DFT results

* Al$_{16}$Ti$_7$TcO$_{40}$ [Fmm2]: r²SCAN (remark: the magnetic order is undecided) largest atomic magnetic moment 1.58 μ_B, magnetization 0.05 T, energy advantage of parallel spin alignment over the best alternative arrangement 0.0 meV per magnetic atom
* GeNbTe$_6$ [Pm]: r²SCAN+rVV10 bulk modulus B$_0$ 32 GPa
* C$_4$H$_6$O$_5$N$_6$ [P2$_1$]: r²SCAN+rVV10 formation energy from the elements -0.19 eV per atom
* Zr$_2$ZnAl$_3$ [R$\bar{3}$m]: r²SCAN volume per atom 17.2 Å3/atom
* Zr$_4$IrCu [I422]: r²SCAN theoretical density 8.82 g cm⁻³, energy relative to the most stable decomposition products 20 meV/atom, E$_{coh}$ per atom 6.06 eV per atom, DOS(E$_F$) 1.04 per eV per atom
* Zr$_6$O(100) surface [P222$_1$]: r²SCAN E$_{vac}$ − E$_F$ 3.55 eV
* CdZn$_4$O$_5$(1110) surface [I$\bar{4}$m2]: r²SCAN+rVV10 electron affinity (semilocal DFT) 5.29 eV, semilocal IP 5.99 eV
* ThHfNb2C4 [P2/m]: r²SCAN theoretical density 10.03 g cm⁻³, energy relative to the most stable decomposition products 179 meV/atom, E$_{coh}$ per atom 7.49 eV per atom, DOS(E$_F$) 0.37 per eV per atom
* LiAsN$_2$ [Pna2$_1$]: r²SCAN donor level depth E$_C$ − E$_D$ (hydrogenic model) 93.5 meV, a$_B$* of a hydrogen-like donor 8.8 Å, total (electronic + ionic) dielectric constant ε$_0$ for screening of a point charge 8.7
* Cu$_{32}$F [P$\bar{4}$3m], nonmagnetic calculation: r²SCAN formation energy from the elements 0.00 eV per atom
* SnSbSe$_2$Cl [C2/m]: HSE06 theoretical E$_g$ (direct) 1.05 eV, theoretical band-gap energy (incl. SOC) 0.78 eV
* Mg$_3$Au$_2$Zn(10$\bar{1}$3) surface [P$\bar{3}$m1]: r²SCAN specific surface energy 0.91 J m-2
* ScIn$_3$S$_6$ [R$\bar{3}$]: r²SCAN+rVV10 shear modulus G 31 GPa, tensile modulus 82 GPa
* ScTi$_2$O$_5$ [C2/c]: r²SCAN theoretical band gap E$_g$ 0.00 eV
* MnFeSn$_4$ [I422]: r²SCAN formation energy from the elements 0.07 eV per atom
* La$_2$W$_{19}$O$_{57}$ [P$\bar{1}$], neutral O vacancy: r²SCAN net moment change per monovacancy (ΔM$_{vac}$) 0.00 μ_B
* Ba$_3$CaSn$_2$O$_6$ [P$\bar{3}$m1]: the study of doping limits (r²SCAN, against HSE06's band edges) p-type doping limit relative to the valence band maximum 0.96 eV
* Ag2W2O7 [P-1], neutral O vacancy: HSE06 net moment change per monovacancy (ΔM$_{vac}$) 0.00 μ_B
* Dy$_{13}$Tl$_2$(510) surface [C2/m]: the study of adsorption in HSE06 (starting from r²SCAN's structures) H adsorption energy (HSE06) -1.21 eV
* CrNi$_{15}$Sb$_4$ [P2$_1$/m]: r²SCAN bulk modulus B$_0$ 189 GPa
* Pr$_2$O$_2$S(01$\bar{1}$1) surface [P$\bar{3}$m1]: r²SCAN specific surface energy 0.73 J m-2
* Ti8CN2 [C2/m]: r²SCAN shear modulus G 96 GPa, tensile modulus 242 GPa
* Pd$_2$BiSe [P$\bar{6}$m2]: r²SCAN+rVV10 theoretical density 10.21 g cm⁻³, E$_{coh}$ per atom 3.84 eV per atom, DOS(E$_F$) 0.513 per eV per atom
* HfWSi(11$\bar{2}$0) surface [P$\bar{6}$2m]: r²SCAN specific surface energy 2.54 J m-2